Calculated properties

YPtAs [P-6m2] | PBEsol | bulk modulus 122 GPa
BeZnSn2As4 [No. 121] | PBEsol | bulk modulus 65 GPa
Ag2CdSiSe2S2 [No. 7] | PET-OMat-S (machine-learned potential) | bulk modulus 51 GPa
Ca2AlTaO6 [Fm-3m] | SevenNet-l3i5 (machine-learned potential) | bulk modulus 184 GPa